Calculated properties

Compound  Space group  System  Method  Remark  Result  lab value
CoSn8  P-62m  -  r²SCAN+rVV10  -  formation enthalpy 0.1 eV/atom  -
NiTiF8  P-421m  -  r²SCAN+rVV10  -  net magnetization 0.0 μB per atom  -
Al3CuN5P  C222_1  -  hybrid DFT (HSE06)  -  B (HSE06) 218 GPa; G_HSE06 124 GPa; elastic modulus E at the HSE06 level 313 GPa  -
InLiMg3O5  Cmcm  -  r²SCAN+rVV10  -  density 4.68 g/cm^3; decomposition energy (negative if stable) 30 meV/atom; cohesive energy (E_coh) 4.98 eV/atom  -
CaGe(1 0 0) surface  Cmcm  -  DFT (r2SCAN)  -  surface energy per unit area 1.1 J m⁻²  -
Co2HfMoSi2  Pmc2_1  -  r²SCAN+rVV10  -  shear modulus G 132 GPa; E 332 GPa  -
Ba2Pd6Si  R-3m  (0001) surface  DFT (r2SCAN)  -  vacuum work function 2.6 eV  -
Ag2MgSSe3Si  Cm  -  hybrid DFT (HSE06)  -  calculated direct gap Eg^dir 2.02 eV  -
NiPt2Si6  P-3m1  -  DFT (r2SCAN)  -  density 7.56 g/cm^3; decomposition energy (negative if stable) 47 meV/atom; cohesive energy (E_coh) 5.27 eV/atom; D(EF) 0.25 per eV per atom  -
Mg5O6Zn  C2/m  ion: O, by: vacancy, directions: 1  a learned potential (on structures that it relaxed and DFT didn't)  -  ML-potential V_O hopping barrier E_mig for the easiest percolating pathway 2.08 eV  -
NaAgGeF6  P21/c  -  hybrid DFT (HSE06)  -  formation enthalpy -2.4 eV/atom  -
C3Ta2Zr  C2/m  -  DFT (r2SCAN)  -  shear modulus G 218 GPa; E 527 GPa  -
BrSbSe  Pnma  -  r²SCAN+D4  -  density 5.29 g/cm^3; decomposition energy (negative if stable) -34 meV/atom  density 5.57 g/cm³ (298 K, X-ray)
Mo2TaW2(1 0 7) surface  I4/mmm  -  DFT (r2SCAN)  -  surface energy per unit area 3.5 J m⁻²  -
Nb5OsRe2  I4/mmm  O interstitial defect  DFT (r2SCAN)  -  O–host binding energy for a single guest atom 1.46 eV; V(host + one O atom) − V(host) 8.2 Å3  -
Se4Y2Zn  P6_3mc  -  DFT (r2SCAN)  -  density 4.89 g/cm^3; decomposition energy (negative if stable) 39 meV/atom; cohesive energy (E_coh) 4.61 eV/atom  -
Cr2MgO7  R-3m  -  DFT (r2SCAN)  -  net magnetization 0.0 μB per atom  -
BaCsLi2Pt2  P4/nmm  -  r²SCAN+rVV10  -  formation enthalpy -0.4 eV/atom  -
Co3Sb4Ta3  I-43d  -  r²SCAN+rVV10  -  net magnetization 0.0 μB per atom  -
Ba4O6Zr  R-3c  Ba-site K  r²SCAN, against HSE06's band edges  -  deepest defect level measured from the nearest band edge 0.63 eV; acceptor ionisation energy (EA − EV) 0.63 eV; defect capture barrier Eb (classical) 2.18 eV; photon energy at the acceptor emission maximum 2.95 eV  -
Hf8O15(0 0 1) surface  P1  -  DFT (r2SCAN)  may be polar  surface energy per unit area 1.6 J m⁻²  -
Au2Ni9O13  Cm  -  DFT (r2SCAN)  the magnetic order is undecided  maximum local moment m_max 1.58 μB; spontaneous magnetization 0.04 T; modulus of the electron spin polarization P(EF) 7 %; min(E_non-FM) − EFM -47 meV per magnetic atom  -
Re3Sc2Ta(11-20) surface  R-3m  -  DFT (r2SCAN)  -  surface energy per unit area 2.8 J m⁻²  -
Cu4La4Ni8S3SeSi20Y8  Fmm2  -  DFT (r2SCAN)  -  net magnetization 0.0 μB per atom  -